Computed values

Crystal & Symmetry & Theory & E_form [eV per atom] \\
\hline
SbNi2GaO6 & #146 & HSE06 & -1.58 \\
Pt2NiAg3 & #12 & PBEsol & 0.04 \\
Li9Zn2 & #12 & r2SCAN & -0.06 \\
Ca2TiSnPN3 & #6 & PBEsol & -0.84 \\